{"formula": "LiCa3AlAs2Se2", "sg": "P2_1/c", "xc": "r²SCAN+rVV10", "ΔE_f [eV atom⁻¹]": -1.63}
{"formula": "La3Cu3As4", "sg": "I-43d", "xc": "r²SCAN+rVV10", "ΔE_f [eV atom⁻¹]": -1.05}
{"formula": "SrCa15YCu31O64", "sg": "P1", "xc": "r²SCAN+U", "ΔE_f [eV atom⁻¹]": -1.53}
{"formula": "Ni5Ge3", "sg": "I4/mmm", "xc": "r²SCAN", "ΔE_f [eV atom⁻¹]": -0.07}
{"formula": "KIr4GaAl2Ge", "sg": "P4/nmm", "xc": "r²SCAN+rVV10", "ΔE_f [eV atom⁻¹]": -0.64}
{"formula": "BSCl", "sg": "Pnma", "xc": "optB86b-vdW", "ΔE_f [eV atom⁻¹]": -0.76}
{"formula": "CrSiTeO8", "sg": "P2_1/c", "xc": "r²SCAN+rVV10", "ΔE_f [eV atom⁻¹]": -1.77}
{"formula": "KLaMg3Sb4O15", "sg": "P-3", "xc": "r²SCAN", "ΔE_f [eV atom⁻¹]": -2.23}